{"formula": "Al on Si's site near the interface of SiO2 on the polar faces of Al0.25Ga0.75N", "case": "5.7 Å into the amorphous SiO2 from interface 2, the N face, (000-1), of Al0.25Ga0.75N against SiO2, at a site bonded to 4 O", "xc": "TASK", "remark": "one site in one model; one charge is only metastable; includes a wider rearrangement of the stack; involves a charge at which the stack's own anions bond to each other; not converged with the cell's size; the same calculation in HSE06 missed its lab check", "E_t − E_v (+2/0), Al0.25Ga0.75N [eV]": -0.29}
{"formula": "interstitial O near the interface of Al2O3 on Al0.25Ga0.75N(0001)", "case": "5.4 Å into the Al0.25Ga0.75N from interface 2, the N face, (000-1), of Al0.25Ga0.75N against Al2O3, bonded to 2 Al + 2 Ga at charge +2, bonded to 2 Al + 1 N at charge 0", "xc": "TASK", "remark": "one site in one model; a metastable level in HSE06; includes a wider rearrangement of the stack; the defect moves or rebonds away from this site; the same calculation in HSE06 missed its lab check", "E_t − E_v (+2/+1), Al0.25Ga0.75N [eV]": 1.07, "E_t − E_v (+1/0), Al0.25Ga0.75N [eV]": 0.87}